DFT results

Task: estimate the r2SCAN+U result for monoclinic Cu₄Co₃AlO₈ (P2/m).
Answer: total magnetic moment per atom 0.00 μ_B/atom